Simulation summary

Crystal, Symmetry, Theory, Remark, Formation energy [eV/atom], experimental value
Al3Ga5P8, No. 160, HSE06, -, -0.6, -
red lead, No. 55, SevenNet-0 (machine-learned potential), -, -1.0, Pb3O4 (P42/mbc): formation enthalpy = -718 kJ/mol (298 K)
Cu2NiSr, No. 160, PBEsol, -, 0.0, -
SnCrO4, No. 198, PBEsol, -, -1.7, -
LiAuP2, Cm, r2SCAN, -, -0.4, -
BiInTe2, No. 12, HSE06, -, -0.2, -
LiYPdPb, F-43m, MS2, -, -0.7, -
PbAt2, No. 186, rVV10, -, -0.7, -
Cd3Se2Te, Imm2, rSCAN, doubtful: it includes the strain energy of another functional's geometry, -0.7, -
MoPt2, Fd-3m, LDA, -, 0.2, -
Pb2HfGeO8, No. 65, r²SCAN+rVV10, -, -1.9, -
Cu4BaP2, No. 65, PBEsol, -, -0.4, -
MoTaSi4C6, No. 156, r2SCAN, -, 0.0, -
CdK4P2, No. 166, PBEsol, -, -0.3, -
Nb2Ta3, No. 166, PET-OMat-S (machine-learned potential), -, 0.0, -
In4AlGaAs4Sb2, P1, r2SCAN, -, -0.3, -